DFT results

When CdZn2BeTe4 (Pm, monoclinic) is calculated with HSE06 (remark: without LO-TO splitting), the highest phonon wavenumber at q = 0 (without LO–TO splitting) is 437 1/cm.
We ran r2SCAN on Bi4Al3In (Cm, monoclinic) (at the lattice parameters of InAl3Sb4) and found that its average nearest-neighbour interatomic distance is 2.688 Å and its avg. NN distance at the Bi site (4 neighbors) is 2.716 Å.
We ran rVV10 on ZnAg2Hf (Fm-3m, cubic) and found that its bulk modulus K is 112 GPa.
When Rh4Ti3HfAs4 (P-43m, cubic) is calculated with r²SCAN+rVV10, the harmonic mean of the directional hole effective masses is 0.477 m₀ and the ΔH_mix relative to TiRhAs (F-43m) and HfRhAs (F-43m) is 6.781 meV per atom.
We ran HSE06 on Hg4MgSe5 (R3m, rhombohedral) and found that its calculated direct gap E_g,dir is 0.248 eV.
We ran LDA on InNi6Mo (P4/mmm, tetragonal) and found that its formation enthalpy is -0.13 eV/atom.
When Sn2S3Se (Ima2, orthorhombic) (-3% biaxial strain parallel to (001)) is calculated with HISS, the calculated direct gap E_g,dir is 1.569 eV.
In the lab, Sr2SiO4 (phase not stated) shows a formation enthalpy of -2270.5 kJ/mol (298 K). When strontium orthosilicate (Sr2SiO4) (I4/mmm, tetragonal) is calculated with WC (remark: doubtful: it includes the strain energy of another functional's geometry), the formation enthalpy is -2.95 eV/atom.
Experiment gives unstrained SnS2 (CdI2 type, P-3m1) a smallest direct gap of 2.88 eV (single crystal, forbidden direct transitions, optical absorption). We ran HSE06+D3 on 4H-tin disulfide (P6_3mc, hexagonal) (+0.75% shear, axes [1-100] and [11-20]) and found that its calculated direct gap E_g,dir is 2.526 eV, its ΔE vs. the undeformed cell is 0.213 meV per atom and its shearing stress is 0.361 GPa.
When GaIn5P4As2 (P1, triclinic) is calculated with r2SCAN, the volume is 25.6 Å³ per atom.
When Ag4AuZr (P6/mmm, hexagonal) is calculated with PBEsol (remark: without LO-TO splitting), the highest phonon wavenumber at q = 0 (without LO–TO splitting) is 193 1/cm.
We ran PET-OMAD-S (machine-learned potential) on Cd3ZnO4 (Pm) (+5.4% shear strain between [001] and [010]) (remark: without LO-TO splitting) and found that its highest phonon wavenumber at q = 0 (without LO–TO splitting) is 496 1/cm.
We ran r2SCAN on SnCu4 (I4/m, tetragonal) (+1.6% biaxial strain parallel to (001)) and found that its (001) out-of-plane strain is -2.581 %.
We ran HSE06 on HgP2 (P6_3/mmc, hexagonal) (remark: doubtful: it relaxed to a cell whose proportions differ from the given one's by over 8%; without LO-TO splitting) and found that its highest phonon wavenumber at q = 0 (without LO–TO splitting) is 547 1/cm.
We ran mTASK on Sn3S5Te (P31m) and found that its electron effective mass is 0.46 m₀.
We ran LDA on Al2Ag3Cu3 (P-62m, hexagonal) (remark: doubtful: it includes the strain energy of another functional's geometry) and found that its formation enthalpy is -0.08 eV/atom.
We ran rev-vdW-DF2 on Co4RhTi (F-43m, cubic) and found that its calculated band gap E_g is 0.00 eV.
When Zr4P2Se3S (Pm, monoclinic) (uniaxially strained by -0.75% along [100]) is calculated with r²SCAN+D3(BJ), the d_max from P to its first coordination shell is 2.647 Å and the mean ε_trans is 0.167 %.
When In3AlP2AsSb (P1, triclinic) (+2% strain along the [010] axis, no transverse cell relaxation) is calculated with PBEsol, the calculated band gap E_g is 0.34 eV.
In experiments on Mg2GeO4 (phase not stated), the bulk modulus is 179 GPa. We ran HSE06 on magnesium orthogermanate (Mg2GeO4) (I-42m, tetragonal) and found that its bulk modulus K is 89 GPa.
When NbKTe2 (P-6m2, hexagonal) is calculated with r2SCAN (remark: without LO-TO splitting), the highest phonon wavenumber at q = 0 (without LO–TO splitting) is 254 1/cm.
We ran PBEsol on SnPbCaSrO6 (Pc, monoclinic) (remark: doubtful) and found that its harmonic mean of the directional hole effective masses is 3.169 m₀.
When Mo6AlGe (Pm-3) is calculated with LDA, the formation enthalpy is -0.25 eV/atom.
When Zn2CdMgTe4 (R3m, rhombohedral) is calculated with PBEsol, the harmonic mean of the directional hole effective masses is 0.240 m₀, the Hill-averaged shear modulus G_H is 16.63 GPa, the modulus of elasticity (Hill average) is 44.20 GPa, the elastic stiffness c11 is 66.44 GPa and the elastic stiffness c12 is 32.36 GPa.